HSE06+D3(BJ) run on ThOI2 (R3m, rhombohedral), two-dimensional structure, 4-layer-thick film finished: ionization energy = 6.35 eV
vdW-DF-cx run on Cd4HgS4Te(1 0 0) (Imm2, orthorhombic), thickness t = 4.2 Å finished: ionization energy = 5.24 eV
rev-vdW-DF2 run on BiSbSeTe2 (Cm), sheet, 1 layer (remark: doubtful) finished: ionization energy = 5.79 eV
HLE17 run on gallium aluminum telluride (GaAlTe3) (Cc, monoclinic), (0 1 0) slab, thickness t = 6.3 Å finished: ionization energy = 6.33 eV
HISS run on Bi2Se2Te (R3m, rhombohedral), two-dimensional structure, 2-layer-thick film (remark: doubtful) finished: ionization energy = 5.43 eV
HISS run on BaCdS2 (Pnma), (001) surface, 20.7 Å film finished: ionization energy = 6.80 eV
HSE06 run on lead bismuth sulfide (PbBi2S4) (R-3m, rhombohedral), two-dimensional structure, layer number N = 1 finished: ionization energy = 6.79 eV
optB86b-vdW run on yttrium molybdenum nitride (YMoN3) (P21/m, monoclinic), (0 1 0) slab, thickness t = 7.3 Å finished: ionization energy = 4.40 eV
r2SCAN run on ZnMoF6 (C2/m), sheet, 2 layers finished: ionization energy = 6.60 eV
HSE06 run on iridium bismuth selenide (IrBiSe) (P213, cubic), (0 0 1) slab, thickness t = 6.3 Å finished: ionization energy = 4.97 eV
PBEsol run on HfSbTe(1 0 0) (Immm, orthorhombic), thickness t = 3.8 Å finished: ionization energy = 4.29 eV
PBEsol run on Zr2TiGeO8(0 1 0) (Imm2, orthorhombic), thickness t = 9.9 Å finished: ionization energy = 7.17 eV